Calculated properties

Pt3PdSi2 (C222) by PET-MAD-S 1.6 (machine-learned potential) (remark: doubtful) → wavenumber of the lowest-lying optical phonon at the Brillouin zone centre (negative if imaginary) 85.30 cm-1
NbMo2Si6 (C222), -2% equibiaxial strain in (001) by SevenNet-0 (machine-learned potential) → wavenumber of the lowest-lying optical phonon at the Brillouin zone centre (negative if imaginary) 93.33 cm-1
SnWO5 (Amm2), lattice parameters set to IrWO5 values by MACE-MPA-0 (machine-learned potential) → wavenumber of the lowest-lying optical phonon at the Brillouin zone centre (negative if imaginary) 16.88 cm-1
Mg7Ga (Fm-3m) by PBEsol → wavenumber of the lowest-lying optical phonon at the Brillouin zone centre (negative if imaginary) 85.31 cm-1, EPC constant λ 0.411, electron mean free path (EMFP) at 300 K 13.32 nm